Calculated properties

Task: estimate the DFT-r2SCAN result for ZrTa2Al2C2 (zirconium tantalum aluminum carbide) [R-3m, no. 166].
Answer: modulus of rigidity (G) 91 GPa and Young's modulus of elasticity 231 GPa

Task: estimate the DFT-r2SCAN result for La2Mg3Si3O12 [I4_1/acd, no. 142].
Answer: cell volume per atom 11.5 Å³ per atom

Task: estimate the DFT-r2SCAN result for the Ni-Rh compound NiRh2 [P6_3/mmc, no. 194].
Answer: density 11.26 g cm⁻³, ΔE vs. competing phases 66 meV/atom, E_coh 5.11 eV atom⁻¹ and DOS at E_F 1.31 per eV per atom

Q: What does DFT-r2SCAN give for In2HfN2 [P-3m1]?
A: The density is 8.37 g cm⁻³, the ΔE vs. competing phases is 178 meV/atom and the E_coh is 4.87 eV atom⁻¹.

Q: What does DFT-r2SCAN give for TiSn3F12 (titanium tin fluoride) [P-1, no. 2]?
A: The formation energy is -2.90 eV atom⁻¹.

Q: What does DFT-r2SCAN give for Rb3YIrO6 (rubidium yttrium iridium oxide) [R-3c, no. 167]?
A: The modulus of rigidity (G) is 28 GPa and the Young's modulus of elasticity is 72 GPa.

Task: estimate the DFT-r2SCAN result for Pt2Pb2Te (platinum lead telluride) [P6_3mc, no. 186].
Answer: computed VBM–CBM gap 0.00 eV

Task: estimate the r2SCAN+rVV10 result for Bi2AuTe4 [R-3m].
Answer: net magnetization 0.00 μB per atom

Task: estimate the DFT-HSE06 result for the Na-Pt-Ga compound NaPtGa2 [P-3m1, no. 164].
Answer: computed VBM–CBM gap 0.00 eV

Task: estimate the r2SCAN+rVV10 result for the (001) surface of AcVO4 (actinium vanadium oxide) [Pnma, no. 62] (remark: perhaps lowered by a distortion).
Answer: surface formation energy 0.91 J m⁻²

Q: What does r2SCAN+rVV10 give for AlSbI4Br2 [P-1, no. 2]?
A: The cell volume per atom is 39.2 Å³ per atom.

Q: What does GW (G₀W₀@r2SCAN) give for HoWO4Br [P-1, no. 2] (remark: 4f levels left out)?
A: The computed VBM–CBM gap is 5.09 eV.

Q: What does DFT-r2SCAN give for a neutral S monovacancy in Dy4HgS2 (dysprosium mercury sulfide) [Cmcm, no. 63] (remark: 4f moments left out)?
A: The ΔM_tot per vacancy is 0.00 μB.

Q: What does DFT-r2SCAN give for the Hf-Ta-Bi compound Hf2TaBi [P4/nmm, no. 129]?
A: The computed VBM–CBM gap is 0.00 eV.

Task: estimate the DFT-r2SCAN result for the (001) surface of Gd3Si2O6Cl5 [C2/m].
Answer: ionisation energy 7.67 eV

Q: What does DFT-r2SCAN give for the (10-10) surface of Ti2AlN [P63/mmc]?
A: The surface formation energy is 1.87 J m⁻².